First-principles data

Q: What does r2SCAN give for cubic LiTiRhSi (No. 216)?
A: The CBM effective mass is 0.72 mₑ.

Q: What does MACE-MPA-0 (machine-learned potential) give for tetragonal La2TiNbGe2 (No. 115) (-1% biaxial strain in the (001) plane)?
A: The V/N is 22.9 Å^3/atom.